Computed values

When an O atom (bonded to 2 In and 1 Zn; 2.76 Å from the defect) at an O vacancy (charge 0; the missing O was bonded to 1 In, 1 Ga and 2 Zn; nearest metals Zn at 1.5 Å, Ga at 2.0 Å, Zn at 2.3 Å, In at 2.9 Å and Ga at 3.3 Å) in amorphous InGaZnO4 is calculated with r²SCAN (remark: such values missed their lab check; a learned potential made the glass; the sign means little, as η is near 1), the electric quadrupole coupling constant C_Q of the O-17 nucleus is 4.00 MHz and the EFG asymmetry parameter η is 0.97.